DFT results

With DFT (r2SCAN), we obtain for Eu₂VSbO₇ (space group Ima2) a site-resolved magnetic moment (V) of 0.95 μB.

With r2SCAN+U, we obtain for RbVBP2O8(OH) (space group P21/c) a site-resolved magnetic moment (V) of 1.54 μB.

With r2SCAN+U, we obtain for K₂CeAlSi₄O₁₂ (space group C2/c) a site-resolved magnetic moment (Ce) of 0.94 μB.

Calculations on Tl3PuBr8 (space group C222) with r2SCAN+rVV10 yield a site-resolved magnetic moment (Pu) of 4.13 μB.

With r2SCAN+rVV10, we obtain for KAmBr3 (space group Cmcm) a site-resolved magnetic moment (Am) of 6.61 μB.

Calculations on FeCo₂Ir (space group Fm-3m) with DFT (r2SCAN) yield a site-resolved magnetic moment (Fe) of 3.12 μB, a site-resolved magnetic moment (Co) of 2.14 μB and a site-resolved magnetic moment (Ir) of 0.93 μB.

With DFT (r2SCAN), we obtain for Fe₅Co₆Zn (space group Immm) a site-resolved magnetic moment (Zn) of -0.09 μB.

With r2SCAN+U, we obtain for Ac₃CoMn₂O₉ (space group P-3m1) a site-resolved magnetic moment (Co) of 2.41 μB and a site-resolved magnetic moment (Mn) of 3.21 μB.

Calculations on Rb₃PuBr₆ (space group P2₁/c) with r2SCAN+U yield a site-resolved magnetic moment (Pu) of 4.81 μB.

With DFT (r2SCAN), we obtain for FeNi₉In₂ (space group P4/mmm) a site-resolved magnetic moment (Fe) of 3.19 μB.

With DFT (r2SCAN), we obtain for LaTiPt₂Zn (space group I-4m2) a site-resolved magnetic moment (La) of 0.04 μB and a site-resolved magnetic moment (Ti) of 0.27 μB.

Calculations on AmMoN₃ (space group C2/c) with DFT (r2SCAN) yield a site-resolved magnetic moment (Mo) of 0.08 μB.

Calculations on Sr₈Y (space group I4/mmm) with DFT (r2SCAN) yield a site-resolved magnetic moment (Y) of 0.68 μB.

Calculations on K₂PuO₂F₄ (space group C2/m) with DFT (r2SCAN) yield a site-resolved magnetic moment (Pu) of 1.65 μB and a site-resolved magnetic moment (O) of -0.10 μB.

Calculations on Zr₂Ti₅Co₂Ni (space group P4/mbm) with DFT (r2SCAN) yield a site-resolved magnetic moment (Zr) of 0.10 μB, a site-resolved magnetic moment (Co) of -0.49 μB and a site-resolved magnetic moment (Ni) of 0.44 μB.

Calculations on Tl₆MnCl₈ (space group Fm-3m) with r2SCAN+U+rVV10 yield a site-resolved magnetic moment (Mn) of 4.53 μB.

Calculations on Ba₃InP (space group C2/m) with r2SCAN+rVV10 yield a site-resolved magnetic moment (In) of 0.03 μB.

With r2SCAN+rVV10, we obtain for C₉H₁₂CuN₂O₇ (space group P-1) a site-resolved magnetic moment (Cu) of 0.69 μB.

With DFT (r2SCAN), we obtain for Ni₃Ga₂S₂ (space group R-3m) a site-resolved magnetic moment (Ni) of 0.13 μB.

Calculations on Na₂CoV₂O₄F₆·2H₂O (space group P2₁/c) with r2SCAN+U yield a site-resolved magnetic moment (Co) of 2.61 μB.

Calculations on C2H18MnN2O12S2 (space group P-1) with r2SCAN+U+rVV10 yield a site-resolved magnetic moment (Mn) of 4.30 μB.

With DFT (r2SCAN), we obtain for LiSrAmTeO6 (space group Pc) a site-resolved magnetic moment (Am) of 5.48 μB.

With DFT (r2SCAN), we obtain for CrFeRh4Ga2 (space group P4/mmm) a site-resolved magnetic moment (Cr) of 2.89 μB, a site-resolved magnetic moment (Fe) of 3.42 μB and a site-resolved magnetic moment (Rh) of 0.45 μB.

With r2SCAN+U+rVV10, we obtain for AgPbMn₂Cl₈ (space group P-1) a site-resolved magnetic moment (Ag) of -0.21 μB and a site-resolved magnetic moment (Mn) of 4.35 μB.

Calculations on C₃H₄EuN₄O₃ (space group P2₁/c) with r2SCAN+rVV10 yield a site-resolved magnetic moment (Eu) of 6.75 μB.

With DFT (r2SCAN), we obtain for CmNi₂Pt₃ (space group P6/mmm) a Cm magnetic moment of 6.84 μB and a site-resolved magnetic moment (Ni) of -0.07 μB.

With DFT (r2SCAN), we obtain for CaPtSbO₆ (space group P-31c) a site-resolved magnetic moment (Pt) of 0.28 μB and a site-resolved magnetic moment (O) of 0.10 μB.

Calculations on AgV₄Te₈ (space group F-43m) with r2SCAN+rVV10 yield a site-resolved magnetic moment (V) of 1.81 μB.

Calculations on EuYAgTe3 (space group Cmcm) with r2SCAN+rVV10 yield a site-resolved magnetic moment (Eu) of 6.92 μB.

With r2SCAN+U, we obtain for inverse spinel NiFe₂O₄ (space group Imma) a site-resolved magnetic moment (Ni) of 1.64 μB. In experiments on NiFe2O4 (Fd-3m), the ordered moment is 2.22 μB (for Ni, octahedral site, neutron diffraction).

Calculations on Ca2MnRhO6 (space group C2/m) with r2SCAN+U yield a site-resolved magnetic moment (Mn) of 2.60 μB and a site-resolved magnetic moment (Rh) of 0.47 μB.

With DFT (r2SCAN), we obtain for Y₆NpO₁₂ (space group R-3) a site-resolved magnetic moment (Np) of 1.02 μB.